Calculated properties

OH-terminated amorphous SiO<sub>2</sub> (4.1 OH nm⁻²), reaction [C4H9O3P]H* + HfCp(NMe2)3 → [C4H9O3P]Hf(C5H5)(NMe2)2* + HNMe2 (HfCp(NMe2)3 = (cyclopentadienyl)tris(dimethylamido)hafnium) at a full inhibitor layer of butylphosphonic acid (bound by BuPO3H2 + OH* → PC4H10O3* + H2O; 3.4 per nm²), 1.45 nm² periodic slab, gas held at 10 Pa by transition-state theory on r2SCAN+rVV10 (remark: not checked against measurements; from a constrained structure, not a true saddle; one patch of a glass that a learned potential made; the slab has a lower form; the top may be a constrained point on the way into the layer; with estimated vibrations) -> Arrhenius activation energy of the reaction from the adsorbed state at 250 °C 0.43 eV, log10(ν / s⁻¹) of the reaction out of the adsorbed state at 250 °C 10.2, log10 of the first-order rate constant for reaction of the adsorbed species, in s⁻¹, at 250 °C 6.1, log10(k<sub>rev</sub>/s⁻¹) at 250 °C -2.6, lg of the reactive collision probability at the surface at 250 °C -7.4
clean Cu(111), reaction Ru(EtCp)2 → C14H17Ru* + H* (by C-H scission; Ru(EtCp)2 = bis(ethylcyclopentadienyl)ruthenium) at a full inhibitor layer of benzotriazole (bound by benzotriazole → C6H4N3* + ½ H2; 4.7 per nm²), less one molecule per cell,, 1.48 nm² periodic slab, gas held at 10 Pa by transition-state theory on optB88-vdW//r2SCAN+rVV10 (remark: not checked against measurements; the inhibitors move aside, over an unknown barrier; with estimated vibrations) -> Arrhenius activation energy of the reaction from the adsorbed state at 250 °C 2.45 eV, log10 of the first-order rate constant for reaction of the adsorbed species, in s⁻¹, at 250 °C -9.7, log10(k<sub>rev</sub>/s⁻¹) at 250 °C 8.5, lg of the reactive collision probability at the surface at 250 °C -21.5
amorphous HfO2 with 6.7 OH per nm², reaction O-H* + HfCp(NMe2)3 → O-Hf(C5H5)(NMe2)2* + HNMe2 (HfCp(NMe2)3 = (cyclopentadienyl)tris(dimethylamido)hafnium) at a full inhibitor layer of methanesulfonic acid (bound by MeSO3H + OH* → CH3SO3* + H2O; 4.2 per nm²), less one molecule per cell,, 1.19 nm² cell, gas at 10 Pa by transition-state theory on r2SCAN+rVV10 (remark: not checked against measurements; a spectator ligand has slipped on or left its metal; an unconfirmed saddle; one patch of a glass that a learned potential made; the reference layer relaxed to a lower form; with estimated vibrations) -> Arrhenius activation energy of the reaction from the adsorbed state at 250 °C 1.49 eV, log10(ν / s⁻¹) of the reaction out of the adsorbed state at 250 °C 8.1, log10 of the first-order rate constant for reaction of the adsorbed species, in s⁻¹, at 250 °C -6.3, lg of the reactive collision probability at the surface at 250 °C -19.2
OH-terminated amorphous Al<sub>2</sub>O<sub>3</sub> (7.2 OH nm⁻²), reaction O-H* + MoO2Cl2 → O-MoO2Cl* + HCl at a full inhibitor layer of trichloro(propyl)silane (bound by Si(nPr)Cl3 + H* → SiC3H7Cl2* + HCl; 2.7 per nm²), less one molecule per cell,, 1.11 nm² periodic slab, gas held at 10 Pa by transition-state theory on HSE06-D3(BJ)//r2SCAN+rVV10 (remark: not checked against measurements; a higher saddle may lie on the way; one patch of a glass that a learned potential made; the slab has a lower form; with estimated vibrations) -> Arrhenius activation energy of the reaction from the adsorbed state at 400 °C 0.80 eV, log10 of the first-order rate constant for reaction of the adsorbed species, in s⁻¹, at 400 °C 7.2, log10(k<sub>rev</sub>/s⁻¹) at 400 °C 8.3, lg of the reactive collision probability at the surface at 400 °C -1.5
clean (100) surface of TiN, reaction Ru(EtCp)(dmpd) → Ru(dmpd)* + EtCp* (Ru(EtCp)(dmpd) = (2,4-dimethylpentadienyl)(ethylcyclopentadienyl)ruthenium) at a full inhibitor layer of butanethiol (bound by BuSH → C4H9S* + ½ H2; 5.6 per nm²), 1.78 nm² periodic slab, gas held at 10 Pa by transition-state theory on rev-vdW-DF2//r2SCAN+rVV10 (remark: not checked against measurements; a structure isn't fully relaxed; a surface atom is drawn up, over an unknown barrier; from a constrained structure, not a true saddle; its electronic state is in doubt; the inhibitors move aside, over an unknown barrier; the reference layer relaxed to a lower form; with estimated vibrations) -> Arrhenius activation energy of the reaction from the adsorbed state at 250 °C 7.93 eV, log10 of the first-order rate constant for reaction of the adsorbed species, in s⁻¹, at 250 °C -62.5, lg of the reactive collision probability at the surface at 250 °C -78.7
clean Ru(0001), reaction HfCl4 → HfCl3* + Cl* at a full inhibitor layer of benzenethiol (bound by PhSH → C6H5* + S* + ½ H2; 1.9 per nm²), less one molecule per cell,, 1.57 nm² periodic slab, gas held at 10 Pa by transition-state theory on optB88-vdW//r2SCAN+rVV10 (remark: not checked against measurements; with estimated vibrations) -> Arrhenius activation energy of the reaction from the adsorbed state at 250 °C 0.33 eV, log10 of the first-order rate constant for reaction of the adsorbed species, in s⁻¹, at 250 °C 10.0, log10(k<sub>rev</sub>/s⁻¹) at 250 °C 9.1, log10(r<sub>fwd</sub> / s⁻¹) per site at 250 °C, reverse reaction neglected 4.1
clean W(110), reaction Mo(PhEt)2 → C16H19Mo* + H* (by C-H scission; Mo(PhEt)2 = bis(ethylbenzene)molybdenum) at a full inhibitor layer of acetylacetone (enol) (bound by Hacac → C5H7O2* + ½ H2; 2.7 per nm²), 1.48 nm² periodic slab, gas held at 10 Pa by transition-state theory on r2SCAN+rVV10 (remark: not checked against measurements; an unconfirmed saddle; with estimated vibrations) -> Arrhenius activation energy of the reaction from the adsorbed state at 250 °C 1.41 eV, log10(ν / s⁻¹) of the reaction out of the adsorbed state at 250 °C 11.6, log10 of the first-order rate constant for reaction of the adsorbed species, in s⁻¹, at 250 °C -2.0, log10(k<sub>rev</sub>/s⁻¹) at 250 °C 9.2, lg of the reactive collision probability at the surface at 250 °C -14.2
a-Si<sub>3</sub>N<sub>4</sub> with 4.3 NH<sub>2</sub>/nm² and 4.3 NH/nm², reaction N-H* + Hf(NO3)4 → N-Hf(NO3)3* + HNO3, 1.16 nm² periodic slab, gas held at 10 Pa by transition-state theory on optB88-vdW//r2SCAN+rVV10 (remark: r2SCAN+rVV10 missed its lab check on sticking probabilities; crowded by its periodic images; its edge-sharing tetrahedra may be unusually reactive; one patch of a glass that a learned potential made; the slab has a lower form) -> Arrhenius activation energy of the reaction from the adsorbed state at 250 °C 1.03 eV, log10 of the first-order rate constant for reaction of the adsorbed species, in s⁻¹, at 250 °C 2.3, log10(k<sub>rev</sub>/s⁻¹) at 250 °C 11.4, lg of the reactive collision probability at the surface at 250 °C -0.5